Simulation summary

r²SCAN+rVV10 predicts that a free-standing (100) film of 6 cation layers cut from non-polar orthorhombic (Pbcn) Hf0.5Zr0.5O2 (indexed on a 4.9 × 5.7 × 5.2 Å cell, Hf and Zr in alternate planes, bare) (remark: not checked against measurements) has an effective coordination number in cation layer 1 (counted from the surface, mean of both faces) of 4.7, an effective coordination number in cation layer 2 (counted from the surface, mean of both faces) of 5.9 and an effective coordination number in cation layer 3 (counted from the surface, mean of both faces) of 5.9.
r²SCAN+rVV10 predicts that a freestanding ZrO$_2$ membrane with (001) faces and 6 cation layers, derived from the monoclinic P21/c polymorph (ε$_{xx}$ = ε$_{yy}$ = +3%, clean slab) (remark: not checked against measurements) has an effective coordination number in cation layer 1 (counted from the surface, mean of both faces) of 4.8, an effective coordination number in cation layer 2 (counted from the surface, mean of both faces) of 6.0 and an effective coordination number in cation layer 3 (counted from the surface, mean of both faces) of 6.3.
r²SCAN+rVV10 predicts that a free-standing (100) film of 3 cation layers cut from anatase (I41/amd) TiO2 (bare) (remark: not checked against measurements; it may have no barrier to the lower form; only metastable) has an effective coordination number in cation layer 1 (counted from the surface, mean of both faces) of 4.4 and an effective coordination number in cation layer 2 (counted from the surface, mean of both faces) of 5.2.
r²SCAN+rVV10 predicts that a substrate-free HfO$_2$ film with a thickness of 8 cation layers, cut parallel to the (101) plane of the polar Pca21 crystal (polar axis along c, under -3% biaxial strain, 1 OH⁻ adsorbed on the positive surface and 1 H⁺ on the negative surface per 34 Å² cell) (remark: not checked against measurements) has an effective coordination number in cation layer 1 (counted from the polarization's positive face) of 5.2, an effective coordination number in cation layer 2 (counted from the polarization's positive face) of 6.8, an effective coordination number in cation layer 3 (counted from the polarization's positive face) of 6.8, an effective coordination number in cation layer 4 (counted from the polarization's positive face) of 6.7, an effective coordination number in cation layer 5 (counted from the polarization's positive face) of 6.7 and an effective coordination number in cation layer 6 (counted from the polarization's positive face) of 6.8.
r²SCAN+rVV10 predicts that a free-standing α-PbO$_2$-type (Pbcn) SnO$_2$(100) slab with 6 cation layers (hkl relative to a 4.7 Å × 5.7 Å × 5.2 Å cell, unpassivated) (remark: not checked against measurements) has an effective coordination number in cation layer 1 (counted from the surface, mean of both faces) of 4.9, an effective coordination number in cation layer 2 (counted from the surface, mean of both faces) of 5.9 and an effective coordination number in cation layer 3 (counted from the surface, mean of both faces) of 6.0.
r²SCAN+rVV10 predicts that a free-standing (01$\bar{1}$2)-cut membrane of corundum-structured Al$_2$O$_3$ (R$\bar{3}$c) comprising 7 cationic layers (hkl relative to a 4.8 Å × 4.8 Å × 13.0 Å cell, unpassivated) (remark: not checked against measurements) has an effective coordination number in cation layer 1 (counted from the face with the higher vacuum level) of 3.8, an effective coordination number in cation layer 2 (counted from the face with the higher vacuum level) of 5.6, an effective coordination number in cation layer 3 (counted from the face with the higher vacuum level) of 5.7, an effective coordination number in cation layer 4 (counted from the face with the higher vacuum level) of 5.8, an effective coordination number in cation layer 5 (counted from the face with the higher vacuum level) of 5.8 and an effective coordination number in cation layer 6 (counted from the face with the higher vacuum level) of 5.8.
r²SCAN+rVV10 predicts that a free-standing (100) film of 8 cation layers cut from body-centred tetragonal (P42/mnm) ZnO (hkl relative to a 5.5 Å × 5.5 Å × 3.3 Å cell, unpassivated) (remark: not checked against measurements) has an effective coordination number in cation layer 1 (counted from the surface, mean of both faces) of 3.4, an effective coordination number in cation layer 2 (counted from the surface, mean of both faces) of 3.9, an effective coordination number in cation layer 3 (counted from the surface, mean of both faces) of 4.0 and an effective coordination number in cation layer 4 (counted from the surface, mean of both faces) of 4.0.